Calculated properties

We ran HSE on C1 Ge3 Si2 Sn2 [Amm2, no. 38] (-4.5% uniaxial deformation along [001]) (remark: doubtful: the k-mesh, or the interpolation on it, may be too coarse) and found that its mean density of states in a window of roughly ±0.2 eV centred on EF is 0.094 states/eV per atom. We ran vdW-DF-cx on S4 V1 W1 [Amm2, no. 38] (with the lattice vectors of NbWS4) and found that its mean density of states in a window of roughly ±0.2 eV centred on EF is 0.357 states/eV per atom, its electron spin polarization in an energy window around EF is -44.20 % and its largest local spin magnetic moment μ_spin is 0.659 μB. We ran GGA-PBEsol on Ta2W2Cu [I4/mmm] and found that its mean density of states in a window of roughly ±0.2 eV centred on EF is 0.619 states/eV per atom, its Hill-averaged shear modulus GH is 86.65 GPa, its E_VRH is 232.6 GPa, its second-order elastic constant C11 is 350.1 GPa, its second-order elastic constant C12 is 218.9 GPa and its second-order elastic constant C13 is 194.6 GPa. We ran LDA (VWN) on Mo1 Nb5 [Cmmm, no. 65] and found that its mean density of states in a window of roughly ±0.2 eV centred on EF is 1.267 states/eV per atom.